First-principles data

rhombohedral InGa$_4$Sb$_5$ in No. 160; PBE0; calculated energy gap 1.0 eV
BaCaAu2P2 in P-3m1, on the lattice of BaCaAg2P2; WC+SOC; calculated energy gap 0.0 eV
orthorhombic IrGaS in No. 31; HSE06 hybrid DFT; calculated energy gap 1.3 eV
Cs2SnHgBr6 in R-3; evGW0@r2SCAN; calculated energy gap 1.2 eV
trigonal YHgO$_6$I in No. 149, at the lattice parameters of AcHgO$_6$I; B1WC; calculated energy gap 2.3 eV
orthorhombic Hf$_2$ZrTa$_3$Fe$_6$ in No. 65; PBEsol+SOC; calculated energy gap 0.0 eV
monoclinic In$_2$Al$_2$SSe$_3$ in No. 8; HSE06+D3; calculated energy gap 2.2 eV
KAu in Fm-3m; DFT-LDA; calculated energy gap 1.9 eV
monoclinic HgTeSeS in No. 12; HLE16; calculated energy gap 0.7 eV
monoclinic CaAl$_2$O$_4$ in No. 11, (001) in-plane biaxial strain of +0.8%; DSH; calculated energy gap 8.7 eV
triclinic Au$_2$In$_5$Sn$_3$ in No. 1; HSE06 hybrid DFT; calculated energy gap 0.0 eV
VAu in Pmma; HSE06 hybrid DFT; calculated energy gap 0.0 eV
tetragonal LaCoAl$_5$ in No. 123; HSE06 hybrid DFT; calculated energy gap 0.0 eV
TiGeO4 in I-4m2; HSE06 hybrid DFT; calculated energy gap 4.1 eV
kesterite-type Cu$_2$ZnSnSe$_4$, -3% [001] uniaxial strain; r2SCAN meta-GGA (remark: doubtful: the gap is so narrow that the bands may be crossed or inverted); calculated energy gap 0.0 eV; vs measured: unstrained Cu2ZnSnSe4 (I-4): band gap 1.04 eV
tetragonal TaCu$_3$Al$_2$ in No. 123; r2SCAN meta-GGA; calculated energy gap 0.0 eV
CaAl2Cu4 in I4/mmm; HSE06 hybrid DFT; calculated energy gap 0.0 eV
tetragonal IrNi$_2$MgB in No. 123; HSEsol; calculated energy gap 0.0 eV
tetragonal AgCa$_2$GaSe$_4$ in No. 121; PBE0; calculated energy gap 3.0 eV
zinc-blende ZnS in F-43m, +0.8% biaxial strain in the (110) plane; HSE06 hybrid DFT; calculated energy gap 3.2 eV; vs measured: unstrained ZnS (zincblende, F-43m): band gap 3.66 eV (300 K, direct)
monoclinic MgAgS$_2$O$_6$ in No. 12; DFT-LDA; calculated energy gap 0.0 eV
RbC in P-62m; HSE06 hybrid DFT; calculated energy gap 4.7 eV
VNi2Ag in P4/mmm; HSE06 hybrid DFT; calculated energy gap 0.0 eV
In4Ga3P3As4 in R3m; HSE06 hybrid DFT; calculated energy gap 0.7 eV
tetragonal ZrSiO$_4$ in No. 119; HSE06 hybrid DFT; calculated energy gap 4.9 eV; vs measured: ZrSiO4 (amorphous): band gap 6.0 eV
trigonal BeSe in No. 164; N12; calculated energy gap 3.0 eV; vs measured: BeSe (F-43m): band gap 4.0 eV
Tl2HgSiSe4 in I-42m, at 1 GPa; HSE06 hybrid DFT; calculated energy gap 1.4 eV
NbMo2Cu in Ama2; HSE06 hybrid DFT; calculated energy gap 0.0 eV
monoclinic Be$_2$Si$_2$PSb$_3$ in No. 5; HSE06 hybrid DFT; calculated energy gap 1.1 eV
zinc-blende InP in F-43m, +2.4% uniaxial strain along [110], other dimensions held; OFR2; calculated energy gap 0.6 eV; vs measured: unstrained InP (cubic (-43m), F-43m): band gap 1.35 eV
ZrMn2 in I4/mmm, on the lattice of VMn2; HSE06 hybrid DFT; calculated energy gap 0.0 eV
cubic LiTaRuPb in No. 216; DFT-LDA; calculated energy gap 0.8 eV